Q: What does DFT (r2SCAN) give for CdSrCa3O5 (Cm)?
A: The E_mix (ref. CdSr4O5 and CdCa4O5, both C2/m) is 15.08 meV per atom.